formula & system & theory & remark & result \\
\hline
reaction of adsorbed WBr with adsorbed H to give adsorbed W and adsorbed HBr on the (110) surface of tungsten & - & harmonic transition-state theory on r2SCAN+rVV10//rev-vdW-DF2 & the same calculation in rev-vdW-DF2 missed its lab check on barriers; a lower minimum lies just before the saddle & log10 of the forward reaction rate per site in s⁻¹ at unit coverages and 200 °C -16.7; log10 of the forward reaction rate per site in s⁻¹ at unit coverages and 300 °C -11.4; log10 of the forward reaction rate per site in s⁻¹ at unit coverages and 400 °C -7.6 \\
surface step CHCHCCH* + O* → CHCCHC* + OH* on the (211) face of iridium & - & harmonic transition-state theory on RPBE//rev-vdW-DF2 & - & log10 of the forward reaction rate per site in s⁻¹ at unit coverages and 200 °C 1.1; log10 of the forward reaction rate per site in s⁻¹ at unit coverages and 300 °C 3.3; log10 of the forward reaction rate per site in s⁻¹ at unit coverages and 400 °C 4.8; log10(k_rev/s⁻¹) at 300 °C, per site at unit coverages 4.4 \\
the reaction Ru(tmm)(CO)* → Ru(CO)* + tmm* on Ru(0001) & tmm: trimethylenemethane & harmonic transition-state theory on rev-vdW-DF2 & this method missed its lab check on barriers; close to its periodic image, so may depend on the cell's size & log10 of the forward rate constant in s⁻¹ at 200 °C 4.2; log10 of the forward rate constant in s⁻¹ at 300 °C 5.6; log10 of the forward rate constant in s⁻¹ at 400 °C 6.7; log10(k_rev/s⁻¹) at 300 °C, per site at unit coverages 7.3 \\
*H₂O → *OH + *H on C54-TiSi₂(111) (Si-terminated) & - & harmonic transition-state theory on RPBE//rev-vdW-DF2 & - & log10 of the forward rate constant in s⁻¹ at 200 °C 8.0; log10 of the forward rate constant in s⁻¹ at 300 °C 8.7; log10 of the forward rate constant in s⁻¹ at 400 °C 9.2; log10(k_rev/s⁻¹) at 300 °C, per site at unit coverages 3.5; log10 of the reactive sticking coefficient at 300 °C -7.4 \\
Cl loss from SiCl₂N(C(CH₃)(NCH₃))(CH₃)* to give SiClN(C(CH₃)(NCH₃))(CH₃)* + Cl* on the Ni/Si-terminated (111) facet of NiSi & - & harmonic transition-state theory on rev-vdW-DF2 & this method missed its lab check on barriers & log10 of the forward rate constant in s⁻¹ at 200 °C 8.6; log10 of the forward rate constant in s⁻¹ at 300 °C 9.7; log10 of the forward rate constant in s⁻¹ at 400 °C 10.4; log10(k_rev/s⁻¹) at 300 °C, per site at unit coverages 7.0 \\
reaction cyclo[C(CH2CH3)CHCH(O)CHCHCH]* → PhEt* + O* on Mo(111) & PhEt: ethylbenzene & harmonic transition-state theory on optB88-vdW//rev-vdW-DF2 & the same calculation in rev-vdW-DF2 missed its lab check on barriers & log10 of the forward rate constant in s⁻¹ at 200 °C 11.0; log10 of the forward rate constant in s⁻¹ at 300 °C 11.4; log10 of the forward rate constant in s⁻¹ at 400 °C 11.7; log10(k_rev/s⁻¹) at 300 °C, per site at unit coverages 0.6 \\
chlorine transfer from adsorbed CH₃Cl to the Si-terminated (10-11) surface of hexagonal MoSi₂ to form adsorbed CH₃ & - & harmonic transition-state theory on RPBE//rev-vdW-DF2 & the reactant is unbound in this method, so this means little & log10 of the forward rate constant in s⁻¹ at 200 °C -0.9; log10 of the forward rate constant in s⁻¹ at 300 °C 1.2; log10 of the forward rate constant in s⁻¹ at 400 °C 2.7 \\
reaction Ir(Cp)* → Ir(cyclo[CCHCHCHCH])* + H* on Si-terminated IrSi(011) (axes b < a < c) & - & harmonic transition-state theory on rev-vdW-DF2 & this method missed its lab check on barriers & log10 of the forward rate constant in s⁻¹ at 200 °C -3.1; log10 of the forward rate constant in s⁻¹ at 300 °C -0.4; log10 of the forward rate constant in s⁻¹ at 400 °C 1.5; log10(k_rev/s⁻¹) at 300 °C, per site at unit coverages 3.6 \\